DFT results

Pb₂RhRuBa₂ [P-4m2]; PBEsol; softest optical mode frequency at q = 0 (negative if unstable): 52.68 cm^-1
SnCuLaS₃ [P2₁/m]; vdW-DF-cx; volume per atom: 22.7 A^3/atom